Simulation summary

## N at the (11-23)[1-100] symmetric tilt grain boundary of hcp Ru, A = 0.83 nm² per solute
GGA-PBEsol results
remark: the same calculation in r2SCAN missed its lab check
segregation energy from an interstitial site in bulk Ru (negative if bound) (most stable site): -1.59 eV